Computed values

Q: What does GGA-PBEsol give for tetragonal Cs₂CuAuBr₆ in I4/mmm (remark: doubtful)?
A: The ε_∞ (isotropic average) is 13.06 and the directionally averaged long-wavelength refractive index is 3.614.

Task: estimate the HSE result for trigonal HgAsP in P3m1 (remark: doubtful: the gap is so narrow that the bands may be crossed or inverted).
Answer: computed E_g (direct) 1.144 eV

Task: estimate the r²SCAN result for tetragonal As₂CuO₄ in P4/ncc (remark: not the ground state).
Answer: min. optical phonon freq. at Γ (imag. as negative) 35.74 cm-1

Q: What does r2SCAN+rVV10 give for Sn4S2Se5Te in P3m1?
A: The min. optical phonon freq. at Γ (imag. as negative) is 14.83 cm-1.

Task: estimate the PET-OMat-S (machine-learned potential) result for rhombohedral ordered MgSe₀.₅Te₀.₅ in R3m (-3.6% biaxial strain parallel to (0001)).
Answer: min. optical phonon freq. at Γ (imag. as negative) 41.38 cm-1

Task: estimate the vdW-DF result for cubic TiAgCu₄ in F4̄3m.
Answer: V/N 14.3 Å³ per atom

Task: estimate the HSE result for CaTiN2 in I-42d (on the lattice of CaSnN2).
Answer: computed E_g (direct) 3.744 eV

Q: What does MACE-MPA-0 (machine-learned potential) give for Pt2Cu2AsPS4 in Cm (at 12 GPa)?
A: The min. optical phonon freq. at Γ (imag. as negative) is 86.00 cm-1.

Task: estimate the GGA-PBEsol result for trigonal AlBP₂ in P3m1 (P = 2.5 GPa).
Answer: V/N 15.4 Å³ per atom

Q: What does GGA-PBEsol give for tetragonal In₂BP₃ in I4̄m2?
A: The V/N is 20.0 Å³ per atom.

Q: What does PET-OMat-S (machine-learned potential) give for tetragonal Cs₂SeCl₄Br₂ in I4/mmm (+3% (001) biaxial strain, out-of-plane dimension fixed)?
A: The strain energy E_s is 3.789 meV atom⁻¹ and the mean in-plane normal stress in the tension-positive convention is 0.501 GPa.

Q: What does HSE give for anti-ThCr2Si2-type Gd₂BiO₂ (+1% biaxial strain parallel to (001))?
A: The computed energy gap is 0.00 eV.

Q: What does r²SCAN give for tetragonal NiPdAu₂Sn₈ in I4/mmm?
A: The density of states within about 0.4 eV of the Fermi energy is 0.411 states/eV per atom, the highest Gamma-point phonon wavenumber of the calculated cell is 155.3 cm-1 and the PdAuSn₄–NiAuSn₄ mixing energy (P4/mmm endmembers as reference) is -1.628 meV atom⁻¹.

Q: What does mBEEF give for tetragonal HfTi₄VN₆ in P4/mmm (remark: doubtful: it includes the strain energy of another functional's geometry)?
A: The enthalpy of formation is -1.67 eV/atom.

Q: What does PET-OMAD-S (machine-learned potential) give for tetragonal MgAl₂Se₄ in I4̄2m (+3% biaxial strain parallel to (001))?
A: The strain energy E_s is 10.17 meV atom⁻¹ and the mean in-plane normal stress in the tension-positive convention is 2.127 GPa.

Q: What does SCAN give for tetragonal ScGaAlN₃ in I4mm (P = 16 GPa)?
A: The computed energy gap is 1.12 eV.